Simulation summary

* LaPtGe3 (space group P2/m): r2SCAN ΔEf -0.75 eV/atom
* CoNi3Cu2 (space group P4mm): GAM (remark: doubtful: it includes the strain energy of another functional's geometry) ΔEf 0.08 eV/atom
* MoIr2Co (space group I4/mmm): mBEEF (remark: doubtful: it includes the strain energy of another functional's geometry) ΔEf -0.22 eV/atom
* Cs2KRbTe6 (space group Cm): MS2 ΔEf -0.81 eV/atom
* Y4GeBiTe2 (space group P2/m): r2SCAN+SOC ΔEf -1.41 eV/atom
* BaAuNiSn2 (space group P4/nmm): SCAN+rVV10 (remark: doubtful: it includes the strain energy of another functional's geometry) ΔEf -0.58 eV/atom
* CrAlSe3 (space group P21/m): rVV10 ΔEf -0.61 eV/atom
* InGa5As3Sb3 (space group Cm): N12 ΔEf -0.19 eV/atom
* ordered PbS0.75Te0.25 (space group Fmmm): r2SCAN ΔEf -0.59 eV/atom
* VZn3Pt5 (space group Imm2): vdW-DF2 (remark: doubtful: it includes the strain energy of another functional's geometry) ΔEf -0.29 eV/atom
* ZrCu2Sn (space group P6_3/mmc): PBEsol ΔEf -0.34 eV/atom
* MoIr5 (space group C2/m): r2SCAN+D3(BJ)-ATM ΔEf -0.20 eV/atom
* NbVN2 (space group Imm2): MACE-MPA-0 (machine-learned potential) ΔEf -0.92 eV/atom
* PtPd2Ag6 (space group C2/m): r2SCAN ΔEf -0.05 eV/atom
* HfPtSi (space group P2_1/m): PET-OMat-S (machine-learned potential) ΔEf -1.09 eV/atom
* InAlTe3 (space group R3m): r2SCAN+D3(BJ) ΔEf -0.38 eV/atom
* Cs2IrCl4I2 (space group I4/mmm): LDA (remark: doubtful: it includes the strain energy of another functional's geometry) ΔEf -1.56 eV/atom
* wolframite indium orthoniobate: LDA (remark: doubtful: it includes the strain energy of another functional's geometry) ΔEf -2.58 eV/atom
* VRuCoGa (space group P4mm): HSE06 (remark: doubtful: it includes the strain energy of another functional's geometry) ΔEf -0.44 eV/atom
* CuZnGaS3 (space group Cm): HSE06 ΔEf -0.79 eV/atom
* ZrTiTeSe2S (space group P2/m): rev-vdW-DF2 ΔEf -1.21 eV/atom
* TiCu2 (space group P63/mmc): r2SCAN ΔEf -0.10 eV/atom
* NbMo5CN5 (space group Pm): r2SCAN+SOC (remark: doubtful: it includes the strain energy of another functional's geometry) ΔEf -0.55 eV/atom
* Hf2NiAsP (space group P6_3/mmc): PBEsol ΔEf -1.13 eV/atom
* niobium(V) iodide (space group P2_1/c): SevenNet-0+D3(BJ) (machine-learned potential) ΔEf -0.79 eV/atom; vs expt.: NbI5 (phase not stated): formation enthalpy = -270.3 kJ/mol (298 K)
* Mg5CdHg2Se8 (space group Cm): HSE06 ΔEf -1.05 eV/atom
* ordered MgSe0.5S2.5 (space group C2/c): r2SCAN ΔEf -0.57 eV/atom
* Hf2MnO3 (space group P-62c): r2SCAN+rVV10 ΔEf -2.49 eV/atom
* WPt2 (space group Cmcm): r2SCAN ΔEf -0.34 eV/atom
* KAgZrF6 (space group P312): SevenNet-l3i5 (machine-learned potential) ΔEf -2.99 eV/atom
* RePt3Fe4 (space group Fmm2): PBEsol (remark: not the ground state; doubtful) ΔEf -0.07 eV/atom
* AgZn2Ga (space group R3m): LDA (remark: doubtful: it includes the strain energy of another functional's geometry) ΔEf 0.01 eV/atom